DFT results

We ran hybrid DFT (HSE06) on a substitutional Si impurity at the Zn site in zinc(II) selenide (ZnSe) (in the q = +2 charge state) and found that its Si self-force constant (same in all directions) is 14.0 eV/Å².